First-principles data

As2Au3Rb3 (R-3m) by r2SCAN+rVV10 => net magnetization 0.0 Bohr magnetons per atom
skutterudite Ge3Rh2S3 by r2SCAN meta-GGA => cell volume per atom 18 Å³ per atom
K4N3P (R3) by HSE06 hybrid DFT => computed band gap Eg 2.0 eV
niobium diselenide (P63/mmc) by r2SCAN meta-GGA => heat of formation -1.0 eV atom⁻¹
BrClO4Sr (Cm) by r2SCAN, of the electrons alone, at long wavelengths => optical index n 1.775, refractive index anisotropy (Δn) 0.369
CaMg2Sb2 (P-3m1) by rev-vdW-DF2 => mass density 3.91 g cm⁻³, signed distance to the hull of all other phases (positive above) -92 meV atom⁻¹; vs measured: density 3.95 g/cm³ (Al2CaSi2 type, direct density measurement)
LiMg2Zr (P-6m2) by r2SCAN meta-GGA => cell volume per atom 22 Å³ per atom
AgHf (P4/nmm) by r2SCAN meta-GGA => cell volume per atom 20 Å³ per atom
Ba2Ge (Pnma) by r2SCAN+rVV10 => average electron effective mass 0.32 m₀
thallium niobate (R3m) by HSE06 hybrid DFT => computed smallest direct gap 2.26 eV
MoRhTi2 (Fm-3m) by r2SCAN meta-GGA => mass density 8.15 g cm⁻³, signed distance to the hull of all other phases (positive above) 25 meV atom⁻¹, atomization energy per atom 5.65 eV atom⁻¹, density of states at the Fermi energy 0.95 per eV per atom
As2KLiZn2 (P-3m1) by HSE06 hybrid DFT => computed band gap Eg 1.2 eV
wurtzite zinc oxide by r2SCAN meta-GGA => incompressibility 150 GPa; vs measured: bulk modulus 143 GPa (wurtzite)
Be2P2Zn (P-3m1) by a learned potential, harmonic, on a structure that the potential relaxed and DFT didn't => wavenumber of the lowest-lying q = 0 optical phonon computed with an ML potential (negative for an unstable mode) 87 cm⁻¹, ML-potential frequency of the top Gamma-point phonon excluding the LO shift 503 cm⁻¹, phonon ω_min over cell-doubling q (ML potential, < 0 if imaginary) 37 cm⁻¹, most negative phonon frequency (MLIP, 0 if no imaginary modes) 0 cm⁻¹, upper limit of the phonon spectrum predicted by an ML potential 578 cm⁻¹, mean phonon frequency ⟨ω⟩ (MLIP) 301 cm⁻¹
Al3Ge2Sc3Tc (P-62m) by r2SCAN meta-GGA => mass density 4.81 g cm⁻³, atomization energy per atom 4.82 eV atom⁻¹, density of states at the Fermi energy 0.419 per eV per atom
Ni6Se2Sn (I-4m2) by r2SCAN+rVV10 => cell volume per atom 14 Å³ per atom
titanyl bromide (Imm2), gap: HSE06, wavelength: 589, thickness: 500 by r2SCAN with independent particles and HSE06's gap => polarization anisotropy of the absorption onset 0.55 eV, α(589 nm) 0.00 per μm, photovoltaic efficiency limit for an absorber thickness of 500 nm 4.9 %, ε∞ (IPA) 4.73, Abbe no. 10.7
Na2Ca3AuSb3 (Imm2) by HSE06 hybrid DFT => cell volume per atom 32 Å³ per atom
BrPb2S2Tl (C2/m), gap: own, wavelength: 589, thickness: 500 by r2SCAN+rVV10 with independent particles and r2SCAN+rVV10's gap, where absorption reaches 1 per μm => optical absorption edge taken at α = 1 μm⁻¹ 1.83 eV
BaH6IrRb (P4/nmm) by HSE06 hybrid DFT => computed smallest direct gap 4.44 eV
AuSiTh (P-6m2) by PBEsol, harmonic => PBEsol frequency of the lowest zone-center optical mode (imaginary given as negative) 37 cm⁻¹, PBEsol wavenumber of the highest mode at q = 0 with no LO-TO correction 322 cm⁻¹, min ωph(q) over cell-doubling q (PBEsol, < 0 if imaginary) 39 cm⁻¹, largest imaginary phonon frequency from PBEsol (shown as negative, 0 if none) 0 cm⁻¹, PBEsol highest phonon frequency ω_max 352 cm⁻¹, average phonon frequency (PBEsol) 148 cm⁻¹
O4SbTa (Pna21) by r2SCAN, static, by perturbation theory => powder-averaged static SHG coefficient 3.48 pm/V, maximum static SHG coefficient for parallel polarizations 5.50 pm/V
antifluorite rubidium oxide (Fm-3m) by HSE06 hybrid DFT => computed smallest direct gap 3.47 eV
BaCoO5Tb2 (Immm) by r2SCAN meta-GGA => r2SCAN full-QHA average linear CTE at 300 K 11.7 ppm/°C, absolute ratio of negative- to positive-Grüneisen mode contributions to thermal expansion at 300 K, calculated with r²SCAN 5 %